{"formula": "slab model of the tetragonal HfO2 (001) surface (P42/nmc, free-standing, 6 cation layers)", "case": "indices for (a, b, c) = (3.6, 3.6, 5.2) Å, 4 H2O(ads) per 25 Å² on each side", "xc": "r2SCAN on r2SCAN+rVV10 geometries", "remark": "not checked against measurements; it may have no barrier to the lower form; only metastable", "E_form from bulk monoclinic P21/c and free molecular H2O at 0 K [meV per cation]": -58.4}
{"formula": "Ir(111) with 0.25 ML of O in fcc hollows, (2×2)", "case": "band of the C-C stretch of CH2 bonded to C and Ir (one mode per cell) at the reacting site after the step Ru(EtCp)2 → C14H17Ru* + H* (Ru(EtCp)2 dissociates at a C-H bond of an ethyl's CH3), slab model with a cell area of 1.0 nm²", "xc": "rev-vdW-DF2", "remark": "not checked against measurements; the product may have lower forms", "IR band intensity per simulation cell (electric field along the surface normal) [km/mol]": 0.3}